Computed values

crystal; space group; system; method; calculated electronic band gap [eV]
SrCF; C2/m; -3% biaxial strain in the (001) plane; LDA; 3.56
AuCd2AlTe4; I-42m; -; PBE0; 1.87
LiMnI4; P2/m; -; HSEsol; 0.00
intermetallic Co2Ga3; #164; +2% [0001] uniaxial strain; MS0; 0.00
magnesium mercury beryllium telluride (Mg2HgBeTe4); #156; -; SCAN; 0.99
intermetallic Co2Ag3Al2; #12; -1.6% biaxial strain parallel to (001); WC; 0.00
scandium gallium niobium oxide (ScGaNb2O8); #2; +1.5% biaxial strain parallel to (010); r2SCAN0; 5.83
Ge3Si3C4; Imm2; +0.75% shear strain between [010] and [100]; r2SCAN; 0.00